Computed values

Within r2SCAN shifted to the HSE06 gap, Ag2Nb4O11 [R3c] is found to have a direct-transition absorption onset at α = 1 × 10⁴ cm⁻¹ of 3.88 eV, a calculated optical absorption onset relative to Eg of 0.05 eV, a direct-transition absorption onset at α = 10 × 10⁴ cm⁻¹ of 4.00 eV, an optical absorption coefficient for vertical transitions at a wavelength of 589 nm of 0.00 per μm and a photovoltaic efficiency limit of a 0.5 μm film from direct optical transitions of 0.1 %.

the Zr-Co-Rh-Ga compound ZrCoRhGa [F-43m, No. 216] was studied in r2SCAN, where its logarithmic volume derivative of the magnetic moment equals 1.23 and its incompressibility K equals 174 GPa.